DFT results

Crystal & Space group & Case & Functional & V/N [Å³ per atom] \\
\hline
Ga4Al4TeSe7 & P3m1 & +2% uniaxial strain along [11-20] & rVV10 & 26.7 \\